Calculations on SbOBr [P4/nmm] (+4.5% biaxial strain in the (001) plane, other dimensions held) with HSE06+D3 yield a mean distance to the nearest neighbour of 2.578 Å, a shortest distance from Br to its first shell of neighbours of 3.171 Å and a longest distance from Br to its first shell of neighbours of 3.306 Å.